DFT results

r2SCAN with half a core hole gives an O atom (of a hydroxyl; neighbours In at 2.16 Å (which has 6 O), In at 2.20 Å (5 O), Ga at 2.26 Å (6 O); H at 0.989 Å; 0.99 Å from the defect) at interstitial H (charge +1; as a hydroxyl; nearest metals Ga at 2.3 Å, In at 2.5 Å, In at 2.5 Å, Ga at 2.7 Å and Ga at 2.9 Å) in a-In-Ga-O (cation ratio In:Ga = 1:2) (remark: such values missed their lab check; a learned potential made the glass) an oxygen K-edge absorption threshold shift ΔE relative to the same atom in the absence of the defect of 1.57 eV and an O K-edge NEXAFS centroid shift referenced to the same atom without the defect of 1.02 eV.
r2SCAN with half a core hole predicts that an O atom (of a hydroxyl; neighbours Ga at 1.95 Å (which has 5 O), Zn at 1.97 Å (4 O); H at 0.990 Å; 0.99 Å from the defect) at interstitial H (charge +1; as a hydroxyl; nearest metals Zn at 2.2 Å, Zn at 2.6 Å, Ga at 2.7 Å, Ga at 2.8 Å and In at 2.9 Å) in amorphous 1:2:1 indium-gallium-zinc oxide (remark: such values missed their lab check; a learned potential made the glass) has an oxygen K-edge absorption threshold shift ΔE relative to the same atom in the absence of the defect of 1.42 eV and an O K-edge NEXAFS centroid shift referenced to the same atom without the defect of 1.25 eV.
LAK with a full core hole on r2SCAN geometries predicts that an O atom (neighbours Ga at 1.85 Å (which has 4 O), In at 2.16 Å (5 O), In at 2.24 Å (3 O); 3.08 Å from the defect) at an O vacancy (charge 0; the missing O was bonded to 3 In; nearest metals In at 1.6 Å, In at 2.2 Å, In at 2.6 Å, In at 2.8 Å and Ga at 3.0 Å) in amorphous In-Ga oxide (In:Ga = 3:1) (remark: such values missed their lab check; a learned potential made the glass) has an oxygen K-edge absorption threshold shift ΔE relative to the same atom in the absence of the defect of -0.22 eV and an O K-edge NEXAFS centroid shift referenced to the same atom without the defect of -0.19 eV.
LAK with a full core hole on r2SCAN geometries gives an O atom (of a hydroxyl; neighbours In at 2.25 Å (which has 5 O), In at 2.27 Å (5 O), In at 2.51 Å (7 O); H at 0.979 Å; 0.98 Å from the defect) at interstitial H (charge +1; as a hydroxyl; nearest metals Zn at 2.5 Å, In at 2.5 Å, In at 2.8 Å, In at 2.9 Å and Ga at 2.9 Å) in amorphous 3:1:2 indium-gallium-zinc oxide (remark: such values missed their lab check; a learned potential made the glass) an oxygen K-edge absorption threshold shift ΔE relative to the same atom in the absence of the defect of 2.12 eV and an O K-edge NEXAFS centroid shift referenced to the same atom without the defect of 0.67 eV.
r2SCAN with half a core hole predicts that an O atom (neighbours Ga at 1.84 Å (which has 4 O), In at 2.10 Å (4 O), In at 2.14 Å (4 O); 3.48 Å from the defect) at an O vacancy (charge 0; the missing O was bonded to 3 In and 1 Zn; nearest metals In at 1.7 Å, Zn at 2.0 Å, In at 2.5 Å, In at 2.9 Å and In at 2.9 Å) in low-density non-crystalline InGaZnO₄ (mass density 5.53 g/cm³) (remark: such values missed their lab check; a learned potential made the glass) has an oxygen K-edge absorption threshold shift ΔE relative to the same atom in the absence of the defect of -0.17 eV and an O K-edge NEXAFS centroid shift referenced to the same atom without the defect of 0.07 eV.
r2SCAN with a full core hole predicts that an O atom (neighbours Ga at 1.84 Å (which has 4 O), In at 2.13 Å (5 O), In at 2.18 Å (6 O); 2.51 Å from the defect) at an O vacancy (charge 0; the missing O was bonded to 1 In and 2 Ga; nearest metals Ga at 1.5 Å, Ga at 1.7 Å, In at 2.2 Å, Ga at 3.5 Å and Ga at 3.6 Å) in a-In-Ga-O (cation ratio In:Ga = 1:5) (remark: such values missed their lab check; a learned potential made the glass) has an oxygen K-edge absorption threshold shift ΔE relative to the same atom in the absence of the defect of -0.43 eV and an O K-edge NEXAFS centroid shift referenced to the same atom without the defect of -0.18 eV.
LAK with a full core hole on r2SCAN geometries gives an O atom (neighbours Zn at 1.95 Å (which has 4 O), In at 2.07 Å (5 O), In at 2.14 Å (6 O), In at 2.25 Å (5 O); 2.55 Å from the defect) at an O vacancy (charge 0; the missing O was bonded to 3 In and 1 Zn; nearest metals Zn at 1.6 Å, In at 2.0 Å, In at 2.0 Å, In at 2.9 Å and In at 3.1 Å) in amorphous In-Zn oxide (In:Zn = 1:1) (remark: such values missed their lab check; a learned potential made the glass) an oxygen K-edge absorption threshold shift ΔE relative to the same atom in the absence of the defect of -0.35 eV and an O K-edge NEXAFS centroid shift referenced to the same atom without the defect of 0.03 eV.
r2SCAN with half a core hole gives an O atom (of a hydroxyl; neighbours Zn at 2.05 Å (which has 5 O), Zn at 2.06 Å (4 O), In at 2.37 Å (5 O); H at 0.966 Å; 0.97 Å from the defect) at interstitial H (charge +1; as a hydroxyl; nearest metals Zn at 2.5 Å, Zn at 2.6 Å, In at 2.8 Å, Zn at 2.8 Å and Zn at 2.9 Å) in amorphous In-Ga-Zn oxide (In:Ga:Zn = 1:1:2) (remark: such values missed their lab check; a learned potential made the glass) an oxygen K-edge absorption threshold shift ΔE relative to the same atom in the absence of the defect of 2.48 eV and an O K-edge NEXAFS centroid shift referenced to the same atom without the defect of 1.50 eV.
LAK with a full core hole on r2SCAN geometries gives an O atom (of a hydroxyl; neighbours Ga at 1.94 Å (which has 4 O), Zn at 2.04 Å (4 O); H at 0.970 Å; 0.97 Å from the defect) at interstitial H (charge +1; as a hydroxyl; nearest metals Ga at 2.5 Å, Zn at 2.5 Å, In at 3.0 Å, Ga at 3.4 Å and In at 3.4 Å) in amorphous 1:4:1 indium-gallium-zinc oxide (remark: such values missed their lab check; a learned potential made the glass) an oxygen K-edge absorption threshold shift ΔE relative to the same atom in the absence of the defect of 2.01 eV and an O K-edge NEXAFS centroid shift referenced to the same atom without the defect of 0.91 eV.
r2SCAN with a full core hole predicts that an O atom (of a hydroxyl; neighbours Zn at 2.04 Å (which has 4 O), Zn at 2.07 Å (4 O), In at 2.31 Å (6 O); H at 1.005 Å; 1.01 Å from the defect) at interstitial H (charge +1; as a hydroxyl; nearest metals Zn at 2.2 Å, Zn at 2.5 Å, In at 2.7 Å, In at 2.8 Å and Zn at 2.8 Å) in a-In-Zn-O (cation ratio In:Zn = 1:3) (remark: such values missed their lab check; a learned potential made the glass) has an oxygen K-edge absorption threshold shift ΔE relative to the same atom in the absence of the defect of 1.59 eV and an O K-edge NEXAFS centroid shift referenced to the same atom without the defect of 0.83 eV.
LAK with a full core hole on r2SCAN geometries predicts that an O atom (neighbours Ga at 1.83 Å (which has 4 O), Ga at 1.87 Å (4 O), Ga at 1.91 Å (5 O); 3.2 Å from the defect) at an O vacancy (charge +2; the missing O was bonded to 3 Ga; nearest metals Ga at 1.8 Å, Ga at 2.1 Å, Ga at 2.4 Å, Ga at 2.8 Å and Ga at 3.3 Å) in non-crystalline Ga₂O₃ (remark: such values missed their lab check; a learned potential made the glass; the structure isn't a minimum in HSE06; includes a lasting rearrangement of the glass) has an oxygen K-edge absorption threshold shift ΔE relative to the same atom in the absence of the defect of 0.95 eV and an O K-edge NEXAFS centroid shift referenced to the same atom without the defect of 0.49 eV.
r2SCAN with half a core hole predicts that an O atom (of a hydroxyl; neighbours Ga at 1.88 Å (which has 5 O), In at 2.21 Å (6 O); H at 0.971 Å; 0.97 Å from the defect) at interstitial H (charge +1; as a hydroxyl; nearest metals Ga at 2.4 Å, In at 2.4 Å, Zn at 2.5 Å, Ga at 2.6 Å and Ga at 2.9 Å) in amorphous In-Ga-Zn oxide (In:Ga:Zn = 2:3:1) (remark: such values missed their lab check; a learned potential made the glass) has an oxygen K-edge absorption threshold shift ΔE relative to the same atom in the absence of the defect of 2.31 eV and an O K-edge NEXAFS centroid shift referenced to the same atom without the defect of 1.11 eV.